Calculated properties

diamond-cubic Ge (Fd-3m), (110) surface, 10.2 Å film, hydrogen-capped by DFT (r2SCAN) -> EA 3.4 eV
ordered Sn₀.₅Ge₂.₅N₄ (R-3m, no. 166), gallium-on-germanium substitution (4-fold site), 10% Ga-doped by DFT-PBE -> net spin magnetic moment per cell 0.998 μB, largest single-site spin moment (m_max) 0.086 μB
ruthenium metal, (10-10) surface, 7.0 Å thick layer by optB88-vdW -> average DOS within approximately ±0.2 eV of the Fermi level 1.491 states/eV per atom
magnesium silver copper antimonide (Mg₂AgCuSb₂) (R3m, no. 160), neutral vacancy on the silver sublattice, 24-atom simulation cell by DFT-PBE -> average DOS within approximately ±0.4 eV of the Fermi level 0.189 states/eV per atom
niobium molybdenum sulfide (NbMoS₄) (P-3m1, no. 164), neutral sulfur-on-molybdenum antisite, 36-atom supercell, referenced to the pure elements by optB88-vdW (remark: doubtful: it includes the strain energy of another functional's geometry) -> ΔEf 6.1 eV
In (I4/mmm), (100) surface, 6.7 Å film by rev-vdW-DF2 -> surface energy per unit area 0.5 J/m^2 [measured: In (I4/mmm): mean surface energy = 0.674 J/m² (high temperature, near melting point)]
HgZnSSe (Pmm2), P substituting for Se, 1 in 8 by PET-OMat-S+D3(BJ) (machine-learned potential) -> ΔE_sub 1.2 eV
CsRbFCl (P4mm), (110) surface, 9.5 Å film by DFT-PBE -> IP 5.6 eV
HfTi3Si8 (C222), V substituting for Ti (site 2 of 2), 1 in 6 by MACE-MPA-0 (machine-learned potential) -> ΔE_sub 0.5 eV
wurtzite cadmium selenide (P6₃mc, no. 186), (10-10) surface, 7.4 Å thick layer by DFT-PBE (remark: doubtful: it includes the strain energy of another functional's geometry) -> surface energy per unit area 0.2 J/m^2
disodium sulfide, thin (111)-oriented layer, approximately 11 Å thick by PBE+D3(BJ) -> IP 4.0 eV
ordered Sc₀.₇₅In₀.₂₅N (R-3m, no. 166) by DFT-PBE -> theoretical minimum direct band gap 1.661 eV
HfPdSi (Pnma), (010) surface, 7.8 Å film by PET-OMAD-S (machine-learned potential) -> surface energy per unit area 2.3 J/m^2
InGa₂As₂Bi (P3m1, no. 156), (11-20) surface, 6.4 Å thick layer by DFT-PBE -> EA 4.4 eV
CdO (F-43m), (110) surface, 10.8 Å film by HSE06+D3(BJ) -> IP 6.5 eV
ScSbSe₂Te (R3m, no. 160), 2D form, 2-layer by DFT (r2SCAN) (remark: doubtful: so small a gap may close between the k-points) -> theoretical Eg 0.0 eV